formula & space group & theory & volume [Å³ per atom] \\
\hline
BaNiCuAl5 & Imm2 & r²SCAN & 18.5 \\